H2TeNF5 in P21 by rev-vdW-DF2 => smallest first-neighbour distance of nitrogen 1.031 angstrom, longest N bond length in the first coordination shell 1.032 angstrom
N2Se2Sr5 in C2/m by HSE06 => smallest first-neighbour distance of nitrogen 2.489 angstrom, longest N bond length in the first coordination shell 2.811 angstrom